First-principles data

Calculations on the reaction PH3(g) + H* → PH2* + H2(g) (exchange with a surface group; the two bonds swap partners) at a surface Si atom on hydrogen-covered silicon (001) 2×1 surface (2.36 nm² surface cell) with transition-state theory on RPBE//r2SCAN+rVV10 (remark: not checked against measurements) yield a log10(rate/s⁻¹) per free site from the gas at 1 Torr, 400 °C of -14.3, a log10(rate/s⁻¹) per free site from the gas at 1 Torr, 600 °C of -10.3, a log10(rate/s⁻¹) per free site from the gas at 1 Torr, 800 °C of -7.7 and a log10(rate/s⁻¹) per free site from the gas at 1 Torr, 1000 °C of -5.9. With transition-state theory on RPBE//r2SCAN+rVV10, we obtain for the reaction Si2H6(g) → Si2H5* + H* (dissociative adsorption) at the two atoms of one dimer (bare Ge and bare Ge) on clean 2×1 surface of pseudomorphic Si0.5Ge0.5(001) with the Si in-plane lattice parameter (in-plane strain −2.0%) (2.36 nm² surface cell) (remark: r2SCAN+rVV10 missed its lab check on barriers; one random arrangement of the alloy) a log10(rate/s⁻¹) per free site from the gas at 1 Torr, 400 °C of -5.1, a log10(rate/s⁻¹) per free site from the gas at 1 Torr, 600 °C of -3.6, a log10(rate/s⁻¹) per free site from the gas at 1 Torr, 800 °C of -2.7 and a log10(rate/s⁻¹) per free site from the gas at 1 Torr, 1000 °C of -2.0. With transition-state theory on RPBE//r2SCAN+rVV10, we obtain for the etch step (*O)SiF3 + H2O(g) → *OH + SiF3(OH)(g) (H2O breaking the last Si-O back bond; once the site has reacted with 1 HF) on SiO2(0001) (α-quartz) with a surface hydroxyl density of 9.7 nm⁻² in the form of geminal silanols (1.44 nm² surface cell) (remark: r2SCAN+rVV10 missed its lab check on barriers) a log10(rate/s⁻¹) per free site, from the gas at 1 Torr and 25 °C of -24.9, a log10(rate/s⁻¹) per free site, from the gas at 1 Torr and 250 °C of -13.8 and a log10(rate/s⁻¹) per free site, from the gas at 1 Torr and 600 °C of -7.8.